Calculated properties

SH⁻ formation from B(SH)2 by gas-phase DEA with loss of neutral B(SH) by r²SCAN-D4//ωB97X-D3(BJ) (remark: not checked against measurements) -> thermochemical threshold energy at 0 K 1.63 eV
the gas-phase dissociative ionization e⁻ + BHI2 → BHI + I⁺ + 2 e⁻ by ωB97M-V//ωB97X-D3(BJ) (remark: not checked against measurements) -> thermochemical threshold energy at 0 K 13.84 eV
the gas-phase dissociative ionization e⁻ + Al(nPr)Cl2 → AlCl2 + nPr⁺ (rearranged) + 2 e⁻ by CCSD(T)//ωB97X-D3(BJ) (remark: not checked against measurements) -> thermochemical threshold energy at 0 K 10.68 eV
e + Ge(SiCl3)Cl3 → SiCl3 + GeCl3+ + 2e (dissociative ionization, gas phase) by PBE0-D3(BJ)//ωB97X-D3(BJ) (remark: not checked against measurements) -> thermochemical threshold energy at 0 K 11.36 eV
MoOCl(OH)⁺ + O + 2e⁻ channel in electron ionization of gaseous MoO2Cl(OH) by r²SCAN-D4//ωB97X-D3(BJ) (remark: not checked against measurements) -> thermochemical threshold energy at 0 K 15.02 eV
gas-phase dissociative electron attachment e⁻ + SiCpMe2 → SiMe2⁻ + Cp by PBE0-D3(BJ)//ωB97X-D3(BJ) (remark: not checked against measurements) -> thermochemical threshold energy at 0 K 1.61 eV
gas-phase dissociative ionization e⁻ + AlCl2(OPh) → AlCl2⁺ + OPh + 2 e⁻ by PBE0-D3(BJ)//ωB97X-D3(BJ) (remark: not checked against measurements) -> thermochemical threshold energy at 0 K 11.81 eV
gas-phase dissociative ionization e⁻ + MeC≡CMe → CH3CCCH2 + H⁺ + 2 e⁻, parent molecule: 2-butyne by ωB97M-V//ωB97X-D3(BJ) -> thermochemical threshold energy at 0 K 17.27 eV